a shorted capacitor of polar (Pca21) ZrO2 (111) between Cr(111) electrodes, 6 cation planes thick, bcc Cr strained to fit the film, abrupt single-domain model, polarization counted from cubic fluorite by r²SCAN+rVV10 (remark: not checked against measurements) => lower principal strain of the electrode to fit the film (positive if tensile) 3.8 %, higher principal strain of the electrode to fit the film (positive if tensile) 6.5 %
an Al vacancy near the interface of Si3N4 on the polar faces of Al0.25Ga0.75N, 3.2 Å into the Al0.25Ga0.75N from interface 1, the metal face, (0001), of Al0.25Ga0.75N against Si3N4, at a site bonded to 4 N by HSE (remark: one site in one model; the defect moves or rebonds away from this site; this method missed its lab check) => effective correlation energy U (charge -1) 0.40 eV
AlN:Ca,Zr (8.33 and 8.33 cat%, respectively), layered hexagonal structure with the layers fixed flat, clamped to the wurtzite phase's (0001) plane at -1% biaxial strain, one quasi-random Al40Ca4Zr4N48 cell by r²SCAN+rVV10 => effective coordination number of N 3.2, mean bond length of N 1.837 Å
NiSi₂ (Fm3̄m, no. 225), Co dissolved, rich limits set by the pure elements or spontaneous vacancies, ignoring other compounds by r²SCAN (remark: this method missed its lab check; this route is in doubt) => equilibrium activation energy of diffusion by Ni vacancies, from its most stable site (Ni-rich) 5.84 eV, equilibrium activation energy of diffusion by Si vacancies, from its most stable site (Ni-rich) 2.34 eV, equilibrium activation energy of diffusion by Ni vacancies, from its most stable site (Si-rich) 5.50 eV, equilibrium activation energy of diffusion by Si vacancies, from its most stable site (Si-rich) 3.02 eV